DFT results

formula	space group	case	theory	remark	defect-induced change in the 4f binding energy of one hafnium atom 3.8 Å from the center of the defect (initial-state model, relative to the perfect crystal) [eV]
monoclinic HfO2	P21/c	Nb on Hf's site next to interstitial H, charge 0	r²SCAN	such values missed their lab check, which had only other elements; the frozen core may make Hf's shifts 10 to 20% too large	-0.08